| compound | space group | system | theory | remark | Δρ⊥/ρ0 (orbital, averaged over three axes, Bλ = 100 T·nm) [%] | Δρ⊥/ρ0 (orbital, averaged over three axes, Bλ = 1000 T·nm) [%] | relative resistivity change from orbital motion in a longitudinal magnetic field, averaged over three axes at Bℓ = 100 T nm [%] | relative resistivity change from orbital motion in a longitudinal magnetic field, averaged over three axes at Bℓ = 1000 T nm [%] |
|---|---|---|---|---|---|---|---|---|
| Lu₂AlSi₂ | Immm | crystal structure from r²SCAN, cell edges a, b, c in order of increasing length | LAK + Boltzmann transport with a constant mean free path | not checked against measurements | 1.4 | 37 | 0.61 | 13 |
| La₂C₃ | I-43d | r2SCAN-relaxed structure | r2SCAN+SOC + Boltzmann transport with a constant mean free path | not checked against measurements | 3.1 | 82 | 1.5 | 22 |
| Ni3Sn-type LaAl₃ | P6₃/mmc | r2SCAN-relaxed structure | LAK + Boltzmann transport with a constant mean free path | not checked against measurements | 3.4 | 72 | 1.5 | 28 |
| LaPd2As2 | I4/mmm | r2SCAN structure | r2SCAN + Boltzmann transport with a constant mean free path | not checked against measurements | 0.89 | 22 | 0.53 | 12 |
| LiCu₂Si | Fm-3m | r2SCAN-relaxed structure | PBEsol + Boltzmann transport with a constant mean free path | not checked against measurements | 0.61 | 18 | 0.33 | 13 |
| Mo₃Se₄ | R-3 | r2SCAN-relaxed structure | HSE06 + Boltzmann transport with a constant mean free path | not checked against measurements; this method found a gap on its coarse mesh, which may be false | 8.3 | 170 | 5.6 | 90 |
| Pt₅AgP | P4/mmm | r2SCAN-relaxed structure | r2SCAN + Boltzmann transport with a constant mean free path | not checked against measurements; the lattice has imaginary phonons at 295 K in one or more functionals | 2.3 | 57 | 0.82 | 18 |
| LaRh3 | P63/mmc | r2SCAN structure | PBEsol + Boltzmann transport with a constant mean free path | not checked against measurements | 5.2 | 84 | 2.2 | 21 |
| beta-Ta₂H | - | crystal structure from r²SCAN, cell edges a, b, c in order of increasing length | HSE06 + Boltzmann transport with a constant mean free path | not checked against measurements | 0.47 | 18 | 0.17 | 7.4 |
| Mg₃Sn | P6₃/mmc | r2SCAN-relaxed structure | PBEsol + Boltzmann transport with a constant mean free path | not checked against measurements | 3.3 | 81 | 1.5 | 25 |
| Ca2Ni12As7 | P-6 | r2SCAN structure | LAK + Boltzmann transport with a constant mean free path | not checked against measurements | 2.6 | 78 | 1.5 | 30 |
| TiRuSi | Ima2 | r2SCAN structure, axes c < a < b | LAK + Boltzmann transport with a constant mean free path | not checked against measurements | 1.7 | 42 | 0.61 | 13 |
| Pt₅HgP | P4/mmm | r2SCAN-relaxed structure | r2SCAN+SOC + Boltzmann transport with a constant mean free path | not checked against measurements | 1.3 | 34 | 0.35 | 11 |
| YTe₃ | Cmcm | after r2SCAN structural relaxation, unit cell with a < c < b | HSE06 + Boltzmann transport with a constant mean free path | not checked against measurements; without dispersion, so weakly bound layers or chains may lie too far apart | 2.1 | 89 | 0.54 | 14 |
| La2Au | Pnma | r2SCAN structure, axes b < a < c | r2SCAN+SOC + Boltzmann transport with a constant mean free path | not checked against measurements | 2.8 | 69 | 0.80 | 12 |
| Zr₃Rh₅ | Cmcm | r2SCAN-relaxed structure, b < c < a | HSE06 + Boltzmann transport with a constant mean free path | not checked against measurements | 1.6 | 30 | 0.70 | 18 |
| Y₃Au₂ | P4/mbm | r2SCAN-relaxed structure | LAK + Boltzmann transport with a constant mean free path | not checked against measurements | 2.9 | 56 | 1.4 | 25 |
| Lu₂Au | Pnma | geometry optimized at the r²SCAN level, axis convention b < a < c | HSE06 + Boltzmann transport with a constant mean free path | not checked against measurements | 3.3 | 79 | 1.7 | 29 |
| CaAg₂ | Imma | crystal structure from r²SCAN, cell edges a, b, c in order of increasing length | LAK + Boltzmann transport with a constant mean free path | not checked against measurements | 2.6 | 51 | 1.6 | 23 |
| ScRhSi | Pnma | geometry optimized at the r²SCAN level, axis convention b < a < c | PBEsol + Boltzmann transport with a constant mean free path | not checked against measurements | 0.51 | 22 | 0.20 | 8.2 |
| TaReSi | Ima2 | relaxed using the r2SCAN functional, c the shortest axis and b the longest | r2SCAN+SOC + Boltzmann transport with a constant mean free path | not checked against measurements | 1.7 | 57 | 0.47 | 10 |
| ZrIr | Cmcm | after r2SCAN structural relaxation, unit cell with a < c < b | r2SCAN + Boltzmann transport with a constant mean free path | not checked against measurements | 1.4 | 46 | 0.50 | 7.4 |
| CrB-type NiB | - | after r2SCAN structural relaxation, unit cell with a < c < b | HSE06 + Boltzmann transport with a constant mean free path | not checked against measurements | 0.66 | 20 | 0.59 | 13 |
| HfOsSi | P-62m | r2SCAN-relaxed structure | LAK + Boltzmann transport with a constant mean free path | not checked against measurements | 1.5 | 52 | 0.72 | 13 |
| CaZn2 | P63/mmc | r2SCAN structure | r2SCAN + Boltzmann transport with a constant mean free path | not checked against measurements | 2.5 | 54 | 1.0 | 15 |
| Au₃Cd₅ | I4/mcm | r2SCAN-relaxed structure | r2SCAN+SOC + Boltzmann transport with a constant mean free path | not checked against measurements | 3.7 | 66 | 2.5 | 39 |
| CoSb₂ | Pnnm | relaxed using the r2SCAN functional, c the shortest axis and b the longest | r2SCAN + Boltzmann transport with a constant mean free path | not checked against measurements | 0.67 | 24 | 0.20 | 11 |
| CaPtAs | I41md | r2SCAN structure | LAK + Boltzmann transport with a constant mean free path | not checked against measurements | 3.9 | 82 | 1.2 | 13 |
| NbRh | P2/m | r2SCAN structure, axes b < a < c | HSE06 + Boltzmann transport with a constant mean free path | not checked against measurements; the lattice has imaginary phonons at 295 K in one or more functionals | 1.8 | 45 | 0.67 | 14 |
| Ca2Hg | Pnma | r2SCAN structure, axes b < a < c | HSE06 + Boltzmann transport with a constant mean free path | not checked against measurements | 3.3 | 56 | 2.2 | 31 |
| Zr₆CuBi₂ | P-62m | r2SCAN-relaxed structure | r2SCAN + Boltzmann transport with a constant mean free path | not checked against measurements | 0.87 | 30 | 0.42 | 15 |
| Nb₂SnC MAX phase | - | r2SCAN-relaxed structure | PBEsol + Boltzmann transport with a constant mean free path | not checked against measurements | 0.71 | 24 | 0.24 | 7.2 |